Simulation summary

r²SCAN+rVV10 run on SnI2F2 (R3) finished: density ρ = 4.63 g/cm^3, E_hull (compound itself excluded from the hull) = -1 meV/atom, cohesive energy per atom = 3.17 eV/atom
PBE run on Ag5Bi3S7 (R3m) finished: density ρ = 6.93 g/cm^3, E_hull (compound itself excluded from the hull) = 50 meV/atom, cohesive energy per atom = 2.94 eV/atom, DOS at the Fermi level = 0.07 per eV per atom
r2SCAN run on MnCo4Ga (Cmmm) finished: density ρ = 8.53 g/cm^3, cohesive energy per atom = 4.31 eV/atom, DOS at the Fermi level = 0.685 per eV per atom
r²SCAN+rVV10 run on OsOCl3 (P42/mnm) finished: density ρ = 5.03 g/cm^3, E_hull (compound itself excluded from the hull) = -32 meV/atom, cohesive energy per atom = 3.89 eV/atom
r²SCAN+rVV10 run on Ti3MnS6 (R-3) finished: density ρ = 3.62 g/cm^3, E_hull (compound itself excluded from the hull) = -5 meV/atom, cohesive energy per atom = 5.20 eV/atom, DOS at the Fermi level = 0.42 per eV per atom
r2SCAN run on Rh5V3 (Amm2) finished: density ρ = 10.24 g/cm^3, cohesive energy per atom = 5.56 eV/atom
r²SCAN+U+rVV10 run on Mn3O5 (C2/c) finished: density ρ = 5.02 g/cm^3, E_hull (compound itself excluded from the hull) = 43 meV/atom, DOS at the Fermi level = 0.23 per eV per atom
r²SCAN+rVV10 run on Pb3O4 (P-1) finished: density ρ = 9.24 g/cm^3, cohesive energy per atom = 4.09 eV/atom; vs measured: Pb3O4 (minium, P42/mbc): density = 9.1 g/cm³ (given as specific gravity); Pb3O4 (tetragonal, P42/mbc): cohesive energy = 3.3927 eV per atom (0 K)